{"formula": "adsorbed Co(CO)3(NO) on CoAl(110) (mixed Al/Co termination, CH3CH(CH2)CH3 precoverage 2.2 nm⁻²)", "case": "cell cross-section 0.91 nm^2", "xc": "rev-vdW-DF2", "remark": "this method missed its lab check on clean surfaces; an adsorbed state may be short-lived; it may split as it lands", "adsorption energy (negative if bound) [eV]": -2.90}